{"compound": "Nd2(C2O4)3·6H2O", "space_group": "P-1", "system": "(001) surface plane, H termination above CO, from the bulk band edges", "method": "r2SCAN+rVV10", "remark": "4f levels left out", "ionization potential [eV]": 5.42}